Simulation summary

[r2SCAN] Ir2ZnZr3 (space group P4/mmm, tetragonal): mean Bader atomic volume of zirconium = 13.8 Å^3, mean Bader atomic volume of iridium = 23.7 Å^3, mean Bader atomic volume of zinc = 19.1 Å^3